DFT results

According to rev-vdW-DF2, the reaction Al(CH3CH(CH2)CH3)3* → Al(CH3CH(CH2)CH3)2* + CH3CH(CH2)CH3* on Al-terminated Al3Ti(110) (remark: this method puts whole depositions too far uphill) has a reaction energy (each species adsorbed separately) of -0.36 eV.